First-principles data

compound & space group & system & measured & method & result \\
\hline
MgAlCrO$_4$ spinel & No. 74 & at 600 K & - & r2SCAN+U & frequency at which the normalised accumulated lattice thermal conductivity for 100 nm crystallites reaches 50% 139 cm^-1; frequency at which the normalised accumulated lattice thermal conductivity for 100 nm crystallites reaches 90% 379 cm^-1 \\
BaTe$_2$ & No. 62 & - & - & HSE06+SOC & intrinsic conductivity per unit relaxation time (σ/τ) at T = 600 K 0.0076 ×10¹⁸ per Ω m s; intrinsic conductivity per unit relaxation time (σ/τ) at T = 900 K 0.14 ×10¹⁸ per Ω m s \\
zircon ScVO$_4$ & - & - & - & r2SCAN meta-GGA & thermal pressure coefficient along the a axis at 300 K 2.1 MPa/K; compressive thermal stress along b per unit temperature rise in a fixed cell at 300 K 2.1 MPa/K; thermal pressure coefficient along the c axis at 300 K 4.5 MPa/K \\
Al$_2$O$_3$ & No. 12 & - & Al2O3 (α-Al2O3 (trigonal), R-3c): Debye temperature 1025.7 K (single crystal, 300 K, from elastic constants, from Hill average moduli, resonance) & r2SCAN meta-GGA & maximum phonon frequency 950 cm^-1; highest zone-center longitudinal optical phonon frequency 950 cm^-1; phonon band centre 499 cm^-1; Θ$_D$ from the first moment of the phonon DOS 958 K; widest gap in the phonon density of states 0 cm^-1; vibrational zero-point energy 92.9 meV per atom \\